(001)-oriented B1 KF surface, 5.3 Å thin film by SCAN -> calculated direct band gap 5.929 eV [measured: bulk KF (rocksalt, Fm-3m): band gap 10.7 eV]